Simulation summary

When Ni2BaP3 in Cmcm, No. 63 is calculated with r²SCAN, the 400–700 nm absorption cross section per volume of a sphere in water in the small-particle limit is 24 μm²/μm³ and the 700–1350 nm absorption cross section per volume of a sphere in water in the small-particle limit is 6.4 μm²/μm³.
We ran r²SCAN on AuNiZr4 in P4/mcc, No. 124 and found that its 400–700 nm absorption cross section per volume of a sphere in water in the small-particle limit is 17 μm²/μm³ and its 700–1350 nm absorption cross section per volume of a sphere in water in the small-particle limit is 3.9 μm²/μm³.
When PdTi2Si2 in C2/m, No. 12 is calculated with r²SCAN, the 400–700 nm absorption cross section per volume of a sphere in water in the small-particle limit is 15 μm²/μm³ and the 700–1350 nm absorption cross section per volume of a sphere in water in the small-particle limit is 5.2 μm²/μm³.
We ran r²SCAN on Rh8Zn5B4 in Cmmm and found that its 400–700 nm absorption cross section per volume of a sphere in water in the small-particle limit is 17 μm²/μm³ and its 700–1350 nm absorption cross section per volume of a sphere in water in the small-particle limit is 6.2 μm²/μm³.